| formula | case | method | remark | stable defect charge at EF − EV = 0, with EV that of a-InGaZn₄O₇ [e] | stable charge state at the CBM of amorphous InGaZn₄O₇ [e] |
|---|---|---|---|---|---|
| C on O's site near the interface of amorphous HfO2 on amorphous InGaZn4O7 | 3.7 Å into the amorphous InGaZn4O7 from interface 1 | HSE06 | one site in one model; shallow levels aren't counted; a nearby site is lower; a lower state of another sort isn't counted; includes a wider rearrangement of the stack | 6 | 4 |
| C on O's site with added H near the interface of amorphous Al2O3 on amorphous InGaZn4O7 | 6.6 Å into the amorphous InGaZn4O7 from interface 1 | HISS | one site in one model; shallow levels aren't counted; the passivant doesn't stay bonded at the defect; includes a wider rearrangement of the stack; its depth differs with its charge | 7 | -1 |